Computed values

With r2SCAN on HSE06 geometries, we obtain for a substitutional nitrogen impurity at the oxygen site (N(O)) in theta-Al2O3 (charge 0, spin 1/2, on the O site with 3 Al at a mean 1.79 Å, about Cs symmetry, nucleus: Al with 5 O at 1.88 to 2.02 Å and 1 N at 1.91 Å, 1.91 Å from the atom with the most spin) an e²qQ/h of ²⁷Al of -7.17 MHz and a Voronoi spin population of the atom of -0.003 electrons.